DFT results

wurtzite Ga0.75Sc0.25N with Lu on 12.5% of the cation sites, stress-free, one quasi-random Ga30Sc12Lu6N48 cell, lowest unconstrained path found for polarization reversal in 48 formula units
functional: LDA
remark: not checked against measurements
switching barrier Eb: 70.5 meV per formula unit

polar orthorhombic (Pca21) ZrO2 with Al on 6.25% of the cation sites and compensating vacancies on 1.56% of the O sites, (001) film at +1% biaxial strain, one quasi-random Zr30Al2O63 cell, uniform polarization reversal with the polar and spacer layers swapping roles
functional: LDA
remark: not checked against measurements
switching barrier Eb: 21.3 meV per formula unit
total energy change on polarization reversal with the dopant configuration frozen: 18.8 meV per formula unit
half of the polarisation reversal 2P_s along the c-axis: 40.1 μC cm⁻²

wurtzite-structure GaN with 41.7% of its cation sites occupied by Sc, (0001) film under 0% biaxial strain, one quasirandom Ga₂₈Sc₂₀N₄₈ supercell, lowest of the unconstrained polarization-reversal paths found, 48 f.u. reversed
functional: r2SCAN
remark: not checked against measurements
switching barrier Eb: 70.4 meV per formula unit

Mg-Ta co-doped wurtzite AlN with 25% Mg and 12.5% Ta on the cation sites, (0001) film under +2% biaxial strain, one quasirandom Al₃₀Mg₁₂Ta₆N₄₈ supercell, lowest of the unconstrained polarization-reversal paths found, 48 f.u. reversed
functional: r2SCAN+rVV10
remark: not checked against measurements
switching barrier Eb: 53.2 meV per formula unit

wurtzite-structure Al₀.₆₇Sc₀.₃₃N with 8.33% of its cation sites occupied by Ga, film orientation (0001), biaxial strain 0%, one Al₂₈Sc₁₆Ga₄N₄₈ SQS, switching path: uniform, via layered hexagonal
functional: HSE06 on r2SCAN+rVV10 geometries
remark: not checked against measurements
switching barrier Eb: 245.2 meV per formula unit

antimony-doped ZrO₂ in the polar Pca2_1 phase, Sb on 18.8% of cation sites with compensating V_O on 4.69% of O sites, σ = 0, Zr₂₆Sb₆O₆₁ SQS (one configuration), lowest path found for P reversal of 32 f.u., no constraint on the path
functional: r2SCAN
remark: not checked against measurements
switching barrier Eb: 74.1 meV per formula unit

polar orthorhombic (Pca21) Hf₀.₅Zr₀.₅O₂ with Al on 3.12% of the cation sites and F on 1.56% of the anion sites, σ = 0, Zr₁₆Hf₁₅AlO₆₃F SQS (one configuration), homogeneous P reversal through Pbcm, O anions traversing the metal planes
functional: PBEsol
remark: not checked against measurements
switching barrier Eb: 144.1 meV per formula unit
total energy change on polarization reversal with the dopant configuration frozen: 0.8 meV per formula unit
half of the polarisation reversal 2P_s along the c-axis: 69.0 μC cm⁻²

HfO₂, polar orthorhombic phase (Pca21), (101) epitaxial film, -3% biaxial strain, polarization reversal of 32 formula units along the lowest path found without constraints
functional: LDA
remark: not checked against measurements; the path passes a structure below both polar states; the saddle is unconfirmed; its saddle is one of uniform reversal
switching barrier Eb: 29.7 meV per formula unit

calcium-doped ZrO₂ in the polar Pca2_1 phase, Ca on 3.12% of cation sites with compensating V_O on 1.56% of O sites, (001) film, +1% biaxial strain, Zr₃₁CaO₆₃ SQS cell, homogeneous polarization switching via the tetragonal phase
functional: r2SCAN+rVV10
remark: not checked against measurements
switching barrier Eb: 31.2 meV per formula unit
total energy change on polarization reversal with the dopant configuration frozen: 12.3 meV per formula unit
half of the polarisation reversal 2P_s along the c-axis: 45.3 μC cm⁻²

wurtzite-structure AlN with 4.17% of its cation sites occupied by Sc, cell relaxed to zero stress, single Al₄₆Sc₂N₄₈ SQS, all units switched together via the layered hexagonal phase
functional: HSE06 on r2SCAN+rVV10 geometries
remark: not checked against measurements
switching barrier Eb: 202.4 meV per formula unit

wurtzite Al0.75Sc0.25N with B on 4.17% of the cation sites, stress-free, one quasi-random Al34Sc12B2N48 cell, lowest unconstrained path found for polarization reversal in 48 formula units
functional: r2SCAN
remark: not checked against measurements
switching barrier Eb: 59.7 meV per formula unit

wurtzite ZnO, (0001) film at -3% biaxial strain, uniform polarization reversal through the layered hexagonal structure
functional: PBEsol
remark: not checked against measurements
switching barrier Eb: 442.9 meV per formula unit

Pca2₁ Hf₀.₂₅Zr₀.₇₅O₂ with 6.25% Ge on the cation sites, stress-free, single Zr₂₃Hf₇Ge₂O₆₄ special quasirandom structure, collective polarization reversal through the nonpolar tetragonal intermediate
functional: HSE06 on r2SCAN+rVV10 geometries
remark: not checked against measurements
switching barrier Eb: 19.5 meV per formula unit

ZrO₂, polar orthorhombic phase (Pca21), (001)-oriented layer strained biaxially by +3%, whole-crystal polarization flip where former spacer layers turn polar and former polar layers turn into spacers
functional: LDA
remark: not checked against measurements
switching barrier Eb: 20.9 meV per formula unit
half of the polarisation reversal 2P_s along the c-axis: 46.2 μC cm⁻²

wurtzite AlN with Lu on 33.3% of the cation sites, (0001) film at -2% biaxial strain, one quasi-random Al32Lu16N48 cell, lowest unconstrained path found for polarization reversal in 48 formula units
functional: HSE06 on r2SCAN+rVV10 geometries
remark: not checked against measurements
switching barrier Eb: 39.1 meV per formula unit

polar orthorhombic (Pca21) Hf0.5Zr0.5O2, (001) film at 0% biaxial strain, one quasi-random Hf16Zr16O64 cell, uniform polarization reversal through the tetragonal structure
functional: LDA
remark: not checked against measurements
switching barrier Eb: 60.5 meV per formula unit
half of the polarisation reversal 2P_s along the c-axis: 56.6 μC cm⁻²

wurtzite-structure AlN with 16.7% of its cation sites occupied by Sc, (0001) film under +1% biaxial strain, one quasirandom Al₄₀Sc₈N₄₈ supercell, lowest of the unconstrained polarization-reversal paths found, 48 f.u. reversed
functional: LDA
remark: not checked against measurements
switching barrier Eb: 74.4 meV per formula unit

polar orthorhombic (Pca21) Hf0.5Zr0.5O2 with Te on 6.25% of the cation sites, stress-free, one quasi-random Hf15Zr15Te2O64 cell, uniform polarization reversal with the polar and spacer layers swapping roles
functional: HSE06 on r2SCAN+rVV10 geometries
remark: not checked against measurements; may be too low, as this method's own top may lie elsewhere; another path to the same state is lower
switching barrier Eb: 47.0 meV per formula unit

calcium-doped Hf₀.₅Zr₀.₅O₂ in the polar Pca2_1 phase, Ca on 3.12% of cation sites with compensating V_O on 1.56% of O sites, (001) film under +1% biaxial strain, one quasirandom Zr₁₆Hf₁₅CaO₆₃ supercell, lowest of the unconstrained polarization-reversal paths found, 32 f.u. reversed
functional: LDA
remark: not checked against measurements; the path passes a structure below both polar states
switching barrier Eb: 33.4 meV per formula unit

gadolinium-doped ZrO₂ in the polar Pca2_1 phase, Gd on 6.25% of cation sites with compensating V_O on 1.56% of O sites, (001) film, +3% biaxial strain, Zr₃₀Gd₂O₆₃ SQS cell, homogeneous polarization switching via Pbcm with O crossing the cation planes
functional: r2SCAN+rVV10
remark: not checked against measurements
switching barrier Eb: 154.3 meV per formula unit
total energy change on polarization reversal with the dopant configuration frozen: 13.2 meV per formula unit
half of the polarisation reversal 2P_s along the c-axis: 72.2 μC cm⁻²

polar orthorhombic (Pca21) HfO2 with Ca on 3.12% of the cation sites and compensating vacancies on 1.56% of the O sites, (111) film at +2% biaxial strain, one quasi-random Hf31CaO63 cell, lowest unconstrained path found for polarization reversal in 32 formula units
functional: r2SCAN
remark: not checked against measurements; the path passes a structure below both polar states
switching barrier Eb: 30.3 meV per formula unit

wurtzite GaN with Dy on 16.7% of the cation sites, stress-free, one quasi-random Ga40Dy8N48 cell, uniform polarization reversal through the layered hexagonal structure
functional: HSE06 on r2SCAN+rVV10 geometries
remark: not checked against measurements
switching barrier Eb: 369.8 meV per formula unit

Zn-Si co-doped wurtzite GaN with 8.33% Zn and 8.33% Si on the cation sites, σ = 0, Ga₄₀Zn₄Si₄N₄₈ SQS (one configuration), lowest path found for P reversal of 48 f.u., no constraint on the path
functional: r2SCAN+rVV10
remark: not checked against measurements
switching barrier Eb: 108.4 meV per formula unit

aluminum-substituted HfO₂ in the ferroelectric o-phase (Pca21) with a cation doping level of 12.5%, a compensating vacancy concentration of 3.12% of O sites and sequential dopant filling of adjacent (001) cation layers, homogeneous switching, Pca2_1 → Pbcm → Pca2_1 with O crossing the cation planes, stress-free Hf₂₈Al₄O₆₂ cell
functional: PBEsol
remark: not checked against measurements
switching barrier Eb: 118.9 meV per formula unit
total energy change on polarization reversal with the dopant configuration frozen: -0.1 meV per formula unit
half of the polarisation reversal 2P_s along the c-axis: 73.8 μC cm⁻²

polar orthorhombic (Pca21) ZrO2 with Lu on 3.12% of the cation sites and Ta on 3.12% of the cation sites, stress-free, one quasi-random Zr30LuTaO64 cell, lowest unconstrained path found for polarization reversal in 32 formula units
functional: r2SCAN
remark: not checked against measurements
switching barrier Eb: 35.8 meV per formula unit

Sr-Ti co-doped wurtzite GaN with 12.5% Sr and 12.5% Ti on the cation sites, cell relaxed to zero stress, single Ga₃₆Sr₆Ti₆N₄₈ SQS, all units switched together via the layered hexagonal phase
functional: r2SCAN+rVV10
remark: not checked against measurements
switching barrier Eb: 351.8 meV per formula unit
total energy change on polarization reversal with the dopant configuration frozen: -2.7 meV per formula unit
half of the polarisation reversal 2P_s along the c-axis: 123.3 μC cm⁻²

polar orthorhombic (Pca21) HfO2 with B on 12.5% of the cation sites and compensating vacancies on 3.12% of the O sites, stress-free, one quasi-random Hf28B4O62 cell, uniform polarization reversal with oxygen crossing the cation planes, through Pbcm
functional: LDA
remark: not checked against measurements
switching barrier Eb: 238.4 meV per formula unit
total energy change on polarization reversal with the dopant configuration frozen: -7.8 meV per formula unit
half of the polarisation reversal 2P_s along the c-axis: 79.7 μC cm⁻²

wurtzite-structure Al₀.₇₅Sc₀.₂₅N with 16.7% of its cation sites occupied by La, film orientation (0001), biaxial strain 0%, one Al₂₈Sc₁₂La₈N₄₈ SQS, switching path: uniform, via layered hexagonal
functional: r2SCAN
remark: not checked against measurements
switching barrier Eb: 307.0 meV per formula unit
total energy change on polarization reversal with the dopant configuration frozen: -7.8 meV per formula unit
half of the polarisation reversal 2P_s along the c-axis: 104.0 μC cm⁻²

polar orthorhombic (Pca21) HfO2 with Se on 6.25% of the anion sites, stress-free Hf₃₂O₆₀Se₄ supercell, lowest-barrier unconstrained polarization reversal pathway found in 32 f.u.
functional: r2SCAN+rVV10
remark: not checked against measurements; the path passes a structure below both polar states
switching barrier Eb: 5.1 meV per formula unit

wurtzite-structure AlN with 50% of its cation sites occupied by Sc, film orientation (0001), biaxial strain 0%, one Al₂₄Sc₂₄N₄₈ SQS, switching path: uniform, via layered hexagonal
functional: r2SCAN+rVV10
remark: not checked against measurements
switching barrier Eb: 76.8 meV per formula unit
total energy change on polarization reversal with the dopant configuration frozen: 2.0 meV per formula unit

polar orthorhombic (Pca21) Hf0.5Zr0.5O2 with Lu on 6.25% of the cation sites and compensating vacancies on 1.56% of the O sites, stress-free, one quasi-random Hf15Zr15Lu2O63 cell, uniform polarization reversal with oxygen crossing the cation planes, through Pbcm
functional: r2SCAN+rVV10
remark: not checked against measurements
switching barrier Eb: 151.0 meV per formula unit
total energy change on polarization reversal with the dopant configuration frozen: 3.1 meV per formula unit
half of the polarisation reversal 2P_s along the c-axis: 66.5 μC cm⁻²

barium-doped HfO₂ in the polar Pca2_1 phase, Ba on 3.12% of cation sites with compensating V_O on 1.56% of O sites, (111) film, +2% biaxial strain, Hf₃₁BaO₆₃ SQS cell, homogeneous polarization switching via Pbcm with O crossing the cation planes
functional: r2SCAN+rVV10
remark: not checked against measurements
switching barrier Eb: 169.1 meV per formula unit
total energy change on polarization reversal with the dopant configuration frozen: 2.4 meV per formula unit
half of the polarisation reversal 2P_s along the c-axis: 68.7 μC cm⁻²
projection of the spontaneous electric polarisation onto the film normal: 39.1 μC cm⁻²